Simulation summary

interface of β-Ga2O3 with β-(AlxGa1−x)2O3 (x = 0.625) grown on β-Al0.5Ga1.5O3(001)
functional: a dielectric-dependent hybrid + SOC
CBM of the second layer relative to the first layer: 1.140 eV
computed band gap Eg of the first layer: 5.150 eV
computed band gap Eg of the second layer: 6.495 eV

Si(110) (Fd-3m) covered by BP(110) (F-43m)
functional: r2SCAN+rVV10 with HSE06 band edges
VBM of the film relative to the substrate: 0.09 eV
CBM of the film relative to the substrate: 0.92 eV

GaN(0001) covered by ZrPt3
functional: r2SCAN with HSE06 band edges
remark: this method failed its lab check
φBn: 1.26 eV
φBp: 1.89 eV

Sc2Se3(001) (Fddd) covered by Co2FeSi(110) (Fm-3m)
functional: r2SCAN+rVV10
remark: this method failed a lab check: work of separation
ideal work of separation (W_sep): 1.55 J m⁻²

interface of InAs with GaAs1−xSbx (x = 0.875) grown on GaSb(001)
functional: HSE06 + SOC
CBM of the second layer relative to the first layer: 0.710 eV
VBM of the first layer relative to the second layer: -0.535 eV
computed band gap Eg of the first layer: 0.263 eV
computed band gap Eg of the second layer: 0.438 eV

InS(100) (Pnnm) covered by InTe(111) (Fm-3m)
functional: r2SCAN+rVV10
shortest interfacial contact distance: 2.45 angstrom
interface dipole: -1.32 eV

Ag(001) on Si-ended Ti3SiC2(0001) (312 MAX structure)
functional: r2SCAN+rVV10
separation work: 2.21 J m⁻²
Wad (capped at 2γ_metal): 2.21 J m⁻²
contact angle θ: 45 degrees
interlayer distance at the interface: 1.99 angstrom

Si(111)/CoSi2(111) heterointerface of type B with As atoms occupying Si sites, 1.95×10¹⁴ cm⁻²
functional: r²SCAN
remark: an idealized interface; this method failed its lab check
change in electron barrier height upon doping: -0.24 eV

Y5Si3(0001) (P63/mcm)/MoS2(0001) (P63/mmc)
functional: r2SCAN+rVV10 with HSE06 band edges
remark: this method failed a lab check: a barrier's change between two metals on one substrate
φBn: 0.48 eV
φBp: 0.97 eV

TiW(110) (Fd-3m) [bcc (110)]/BeSe(110) (F-43m)
functional: r2SCAN+rVV10 with HSE06 band edges
remark: this method failed a lab check: a barrier's change between two metals on one substrate
φBn: 1.18 eV
φBp: 2.15 eV

Pm-3m ScAl3(100) on R-3m CuGaO2(01-12)
functional: r2SCAN+rVV10 with HSE06 band edges
remark: this method failed a lab check: a barrier's change between two metals on one substrate
φBn: 0.39 eV
φBp: 2.05 eV

CdSe(0001) covered by Sc3Si5
functional: r²SCAN
interfacial energy γ: -0.69 J m⁻²